Simulation summary

crystal & symmetry & method & calculated band gap [eV] & experiment \\
\hline
SbAsF6 & Pm & HSE06 & 6.17 & - \\
LiAcAsH & P-6m2 & HSE06 & 2.02 & - \\
MgBeTe2 & I-42d & r2SCAN+rVV10 & 2.47 & - \\
K2ZnSiSe4 & I-4 & HSE06 & 3.30 & - \\
Cd2WS4Cl2 & C222 & HSE06 & 1.89 & - \\
NaInPb6 & Fm-3m & r2SCAN & 0.00 & - \\
Ca2TiO4 & Pbca & r2SCAN & 2.81 & - \\
BaCa2Bi2 & Pnma & r2SCAN+rVV10 & 0.27 & - \\
Y3PS3 & Pm-3m & GW (G₀W₀@r2SCAN) & 1.38 & - \\
NaLaMgWO6 & R3 & r2SCAN & 3.54 & - \\
BaAl2F8 & I4/mmm & HSE06 & 9.34 & - \\
CsAuF6 & R-3 & HSE06 & 4.56 & - \\
Cr2N & P-31m & r2SCAN & 0.00 & band gap 0 eV (metallic, no gap) \\
LiAlF4 & C2/c & HSE06 & 9.91 & - \\
Li2WO4-IV & - & r2SCAN & 4.20 & Li2WO4 (R-3): optical gap 4.1 eV (direct allowed Tauc fit, UV-Vis Kubelka-Munk Tauc plot) \\
SrUO4 & R-3m & BEEF-vdW & 1.83 & - \\